GFN1-xTB (tight binding) predicts that Ge7C (Pmm2) has a density of states within about 0.2 eV of the Fermi level of 0.059 states/eV per atom.
rev-vdW-DF2 predicts that PtSi4 (Ccce) has a density of states within about 0.2 eV of the Fermi level of 0.107 states/eV per atom.
DFT-PBEsol predicts that Ge1 Nb1 Si2 W2 (Amm2) has a density of states within about 0.2 eV of the Fermi level of 0.583 states/eV per atom.
mBEEF predicts that C3 Zr4 (R-3m) has a density of states within about 0.2 eV of the Fermi level of 0.336 states/eV per atom.
DFT-PBEsol predicts that MnAlPb (P4/nmm) (on the lattice of MnAlGe) has a density of states within about 0.2 eV of the Fermi level of 0.565 states/eV per atom, a spin polarisation near the Fermi level of -65.28 %, a largest spin moment on one atom of 1.646 μB and an orbital moment of the most magnetic element of 0.023 μB.
TPSS gives Ag2 Cu2 Ru3 (I4mm) a density of states within about 0.2 eV of the Fermi level of 0.989 states/eV per atom.
PBEsol+D3(BJ) gives SrAsF (Cmcm) (remark: doubtful: the k-mesh, or the interpolation on it, may be too coarse) a density of states within about 0.2 eV of the Fermi level of 0.136 states/eV per atom.
r2SCAN+rVV10 predicts that Mn1 Se4 Si1 (C2/m) has a density of states within about 0.2 eV of the Fermi level of 0.129 states/eV per atom, a spin polarisation near the Fermi level of 22.70 %, a shear modulus (Hill average) of 21.94 GPa, a Young's modulus (Hill average) of 54.68 GPa, a largest spin moment on one atom of 3.252 μB and a Poisson's ratio (Hill average) of 0.246.
LAK predicts that C1 Mo1 N1 Zr1 (R3m) has a density of states within about 0.2 eV of the Fermi level of 0.369 states/eV per atom and a mean Fermi velocity of 4.999 10⁵ m/s.
DFT-PBEsol predicts that aluminum diboride (P6/mmm) (ε_[1-100] = -2%, uniaxial) has a density of states within about 0.2 eV of the Fermi level of 0.124 states/eV per atom, an energy relative to the unstrained cell of 6.160 meV/atom and a uniaxial stress, positive in tension of -11.57 GPa.
DFT (LDA) gives Al1 Co5 (P-62m) (under an applied pressure of 2 GPa) a density of states within about 0.2 eV of the Fermi level of 1.336 states/eV per atom, a spin polarisation near the Fermi level of -58.49 % and a largest spin moment on one atom of 1.323 μB.
DFT-PBEsol predicts that TaRhCo2 (P4/mmm) (-1% biaxial strain in the (100) plane) has a density of states within about 0.2 eV of the Fermi level of 0.849 states/eV per atom, a mean Fermi velocity of 3.113 10⁵ m/s, an energy relative to the unstrained cell of 3.531 meV/atom and a mean in-plane stress, positive in tension of -4.388 GPa.
hybrid DFT (HSE06) predicts that Mg5Zr4 (I4/mmm) (-1% biaxial strain in the (110) plane) has a density of states within about 0.2 eV of the Fermi level of 0.464 states/eV per atom, an energy relative to the unstrained cell of 1.442 meV/atom and a mean in-plane stress, positive in tension of -1.000 GPa.
DFT (LDA) gives Au1 Co1 Ge1 Mn1 (F-43m) a density of states within about 0.2 eV of the Fermi level of 0.900 states/eV per atom, a mean Fermi velocity of 3.320 10⁵ m/s, a spin polarisation near the Fermi level of -32.42 % and a largest spin moment on one atom of 3.215 μB.
MVS predicts that Ag8Ni (I4/mmm) (+3% biaxial strain in the (001) plane) (remark: doubtful) has a density of states within about 0.2 eV of the Fermi level of 0.326 states/eV per atom.
rev-vdW-DF2 predicts that TiPt3Li2 (Cmmm) (on the lattice of TiPt3Au2) has a density of states within about 0.2 eV of the Fermi level of 0.466 states/eV per atom.
WC predicts that Pd2 Pt1 W1 (I4/mmm) (+4.5% equibiaxial strain in (001)) has a density of states within about 0.2 eV of the Fermi level of 0.784 states/eV per atom and a mean Fermi velocity of 3.662 10⁵ m/s.
HSE03 predicts that Cd1 Ti2 (P6₃/mmc) has a density of states within about 0.2 eV of the Fermi level of 0.409 states/eV per atom, a spin polarisation near the Fermi level of 27.13 %, a shear modulus (Hill average) of 46.40 GPa, a Young's modulus (Hill average) of 120.9 GPa, an elastic constant C11 of 175.1 GPa and an elastic constant C12 of 93.12 GPa.
HISS gives Lu2 Se1 Si1 (R-3m) a density of states within about 0.2 eV of the Fermi level of 0.103 states/eV per atom, a shear modulus (Hill average) of 52.19 GPa, a Young's modulus (Hill average) of 126.0 GPa, an elastic constant C11 of 135.0 GPa, an elastic constant C12 of 36.68 GPa and an elastic constant C13 of 41.32 GPa.
DFT (r2SCAN) gives Co1 Rh1 (Pnma) (in the CoNi lattice) a density of states within about 0.2 eV of the Fermi level of 1.049 states/eV per atom, a spin polarisation near the Fermi level of 16.74 % and a largest spin moment on one atom of 1.850 μB.
DFT (r2SCAN) predicts that C4 Hf1 Mo1 Ti2 (C2/m) (in the Ti₂VMoC₄ lattice) has a density of states within about 0.2 eV of the Fermi level of 0.291 states/eV per atom, a shear modulus (Hill average) of 247.5 GPa, a Young's modulus (Hill average) of 612.1 GPa, a Poisson's ratio (Hill average) of 0.236, a longitudinal speed of sound in a polycrystal of 9.014 km/s and a transverse speed of sound in a polycrystal of 5.295 km/s.
SCAN+rVV10 predicts that S6 Sn1 Ta1 Ti1 (P3m1) (in the TiSnTaSe₆ lattice) has a density of states within about 0.2 eV of the Fermi level of 0.408 states/eV per atom.
r2SCAN+rVV10 gives Zr2O (P-3m1) a density of states within about 0.2 eV of the Fermi level of 0.277 states/eV per atom and a mean Fermi velocity of 5.991 10⁵ m/s.
DFT (r2SCAN) gives Nb4Ir3Pt (P2/m) a density of states within about 0.2 eV of the Fermi level of 0.761 states/eV per atom.